## HfZrO4 (Pc), Rh on Hf's site, polar orthorhombic phase, Hf and Zr in alternate (001) planes, charge -2, spin 1/2, about C1 symmetry, nucleus: O with 2 Zr at 2.05 to 2.17 Å and 1 Hf at 2.09 Å, 2.64 Å from the atom with the most spin
HSE06 results
¹⁷O HFC principal value A_ii (lowest in magnitude): -17.0 MHz
intermediate-magnitude principal value of the ¹⁷O hyperfine tensor: -17.1 MHz
¹⁷O A-tensor eigenvalue of largest magnitude: -29.9 MHz
core spin-polarisation contribution to A_iso(¹⁷O): 2.96 MHz

## vanadium nitride (P-6m2), vacancy-assisted potassium migration, at a V lattice site with a paired V vacancy, rich limits bounded by the pure elements or by spontaneously forming vacancies, no competing compounds included
r2SCAN results
remark: this method missed its lab check; a structure wasn't relaxed in its final electronic state; diffusion in real samples may be far faster
diffusion activation energy at the equilibrium vacancy concentration under V-rich conditions: 6.30 eV
diffusion activation energy at the equilibrium vacancy concentration under N-rich conditions: 3.59 eV

## CH3OH(a) → CH3O(a) + H(a) on the Ru(10-15) surface with a preadsorbed oxygen density of 8.9 atoms/nm², supercell area of 1.35 nm²
rev-vdW-DF2 results
remark: not checked against measurements; the layer rearranges into a higher form than its reference, and a lower one may exist; the search may have missed a lower arrangement of the layer
energy change of the surface reaction, each species adsorbed on its own: 0.31 eV

## amorphous oxide of In and Zn in the atomic ratio 1:1, O atom (bonded to 3 In and 1 Zn; 3.39 Å from the defect) at interstitial H (charge -1; as a hydroxyl; nearest metals In at 2.5 Å, In at 2.7 Å, In at 2.8 Å, In at 2.8 Å and In at 3.1 Å)
r2SCAN results
remark: such values missed their lab check; a learned potential made the glass; it may ionize in a larger cell; metals trap two of the electrons, and in HSE06 such forms are almost never as stable as charge +1
nuclear quadrupole coupling constant C_Q of ¹⁷O: -1.76 MHz
EFG asymmetry parameter η: 0.87

## reaction Ti(CH3)2Cp2(g) + 4 SiH3Cl(g) → TiSi2(s) + 2 SiCl2(g) + 5 C2H4(g) + 2 CH4(g)
r2SCAN+rVV10//rev-vdW-DF2 results
remark: this method missed its lab check, putting depositions too far uphill
ΔE_el for the reaction: 1.64 eV
reaction free energy ΔG(T = 200 °C, p_i = 1 bar for each gas): -0.88 eV
reaction free energy ΔG(T = 300 °C, p_i = 1 bar for each gas): -1.51 eV
reaction free energy ΔG(T = 400 °C, p_i = 1 bar for each gas): -2.11 eV

## cubic scandium oxide, vacancy–nitrogen defect pair (V_O–N_O), charge-state-specific ground-state geometry
DD-r2SCAN results
remark: its two charges lie on unlike sites or axes; not checked against measurements
(0/+) CTL above the VBM: 4.34 eV
pressure coefficient of the (+1/0) transition level relative to the valence band maximum: -6 meV/GPa
d[E_C − ε(+1/0)]/dP: 14 meV/GPa

## heavily vanadium-doped β-Ga2O3 (C2/m) with dopants occupying 8.33% of the gallium sites (3.2×10²¹ atoms/cm³), ordered array of neutral impurities, 6 nearest-neighbor O, pure host's r2SCAN lattice, spin-orbit coupling neglected
r2SCAN results
remark: not checked against measurements
computed band center of the lowest spin-majority impurity band in the band gap, measured from the valence band maximum: 2.04 eV
computed E_min(IB, majority spin) − E_VBM for the lowest in-gap impurity band: 1.97 eV
computed top of the lowest impurity band in the majority-spin channel in the band gap, measured from the valence band maximum: 2.10 eV
electron filling of the lowest-lying majority-spin impurity band within the bandgap: 100 %
V character of the lowest majority spin in-gap impurity band: 87 %
V neighbor projection of the lowest majority-spin in-gap impurity band: 7 %

## O vacancy with added 2 H near the interface of amorphous Al2O3 on ZnO(11-20), 0.5 Å from interface 1 on the ZnO side
HSE06 results
remark: one site in one model; the passivant doesn't stay bonded at the defect; a nearby site is lower; a lower state of another sort isn't counted; not checked against measurements
binding energy (positive if bound) relative to 2 separate atoms of interstitial H 5.5 Å into the ZnO (Fermi level at the VBM of ZnO): 1.32 eV
binding energy (positive if bound) relative to 2 separate atoms of interstitial H 5.5 Å into the ZnO (Fermi level at mid-gap of ZnO): 1.32 eV